Calculated properties

N8 Sc7 Y1 in No. 65 was studied in GGA-PBE (remark: doubtful: it includes the strain energy of another functional's geometry), where its ΔE_f equals -2.1 eV per atom.

Within BLYP, Cu2BiSb in P-6m2 is found to have a ΔE_f of 0.2 eV per atom.

Li6NBr3 in I4/m (started as Cm) was studied in LDA, where its ΔE_f equals -1.3 eV per atom.

Within MACE-MPA-0 (machine-learned potential), La1 O2 Te1 Ti1 in No. 123 is found to have a ΔE_f of -1.9 eV per atom.

Within GGA-PBEsol, ZnGeAs2 in P-4m2 (remark: doubtful: it includes the strain energy of another functional's geometry) is found to have a ΔE_f of -0.1 eV per atom. In experiments on ZnGeAs2 (I-42d), the formation enthalpy is -0.19 eV/atom.

Within PET-OMat-S (machine-learned potential), B2 MgAu in No. 221 is found to have a ΔE_f of -0.6 eV per atom.

Within RPBE, PbMg2Se3 in P-3m1 is found to have a ΔE_f of -0.9 eV per atom.

Mg1 Sb2 Si1 in No. 160 was studied in PBE+D3(BJ), where its ΔE_f equals 0.2 eV per atom.

Within GGA-PBEsol, ordered Ta0.5Nb0.5SSe in No. 187 (remark: doubtful: it includes the strain energy of another functional's geometry) is found to have a ΔE_f of -1.0 eV per atom.

Within LAK, wolframite-type GaTaO4 in P2/c (remark: doubtful: it includes the strain energy of another functional's geometry) is found to have a ΔE_f of -2.8 eV per atom.

As1 Ir1 Sc1 in No. 189 was studied in PET-MAD-S 1.6 (machine-learned potential), where its ΔE_f equals -1.1 eV per atom.

As1 In3 P2 in No. 20 was studied in LDA (remark: doubtful: it includes the strain energy of another functional's geometry), where its ΔE_f equals -0.2 eV per atom.